First-principles data

r2SCAN meta-GGA run on W at the coincidence interface of Ir(111) with Al-terminated α-Al2O3(0001), substituting on the most compressed Ir site, one solute atom per 0.77 nm², matched at 3:1 surface cells, rotated by 30°, Al2O3 strained by -1.1% and -1.1% (remark: not checked against measurements; an idealized interface, with no sites tried inside the Al2O3; the cell's two interfaces act on each other across the thin layer) finished: ΔE_seg (bulk Ir substitutional reference, negative = exothermic segregation) = -0.40 eV
RPBE run on Mn at the coincidence interface of Ir(111) with TiN(001), one solute atom per 1.02 nm², matched at 16:11 surface cells, rotated by 4.3°, TiN strained by 3.6% and 0.3% (remark: not checked against measurements; an idealized interface, with no sites tried inside the TiN) finished: min E_seg vs. substitutional solute in bulk Ir (E_seg < 0: segregation favored) = -0.08 eV
RPBE run on interfacial Pd in the Ir(111)/SiO2(0001) coincidence interface (crystalline SiO2, α-quartz structure, O-terminated), one solute atom per 0.83 nm², with SiO2 strained -0.4% and -0.4% to fit a 13:4 surface-cell match at 13.9° rotation (remark: not checked against measurements; an idealized interface, with no sites tried inside the SiO2; the partner has distorted) finished: min E_seg vs. substitutional solute in bulk Ir (E_seg < 0: segregation favored) = -0.88 eV
r2SCAN+rVV10 run on Al at the coincidence interface of Ir(111) with two sheets of graphene, solute on the most open Ir site, interfacial coverage 1 atom / 0.83 nm², surface cells matched 13:16, rotation 13.9°, graphene strained -0.5% and -0.5% (remark: not checked against measurements; an idealized interface, with no sites tried inside the graphene) finished: ΔE_seg (bulk Ir substitutional reference, negative = exothermic segregation) = -0.46 eV